Simulation summary

Crystal	System	Method	Remark	Segregation energy from the same sort of site in bulk CoSi2 (negative if bound) (most stable site) [eV]
Al substituting for Co at the Σ3 (112)[1-10] symmetric tilt grain boundary in fluorite CoSi2	boundary loaded with 0.96 solute atoms per nm²	DFT-r2SCAN	not checked against measurements	-0.59